We ran revPBE on CaCdSSe (No. 25) and found that its volume is 31.7 Å³ per atom. When Hf2O8TiZr (No. 111) is calculated with PW91, the volume is 11.0 Å³ per atom. When CaMnO4Sn (No. 74) (ε_[100] = +2%, uniaxial) is calculated with rigid-ion Morse (force field), the volume is 14.0 Å³ per atom. We ran DFT (PBE) on GeHfO8TiZr (No. 82) and found that its volume is 10.8 Å³ per atom.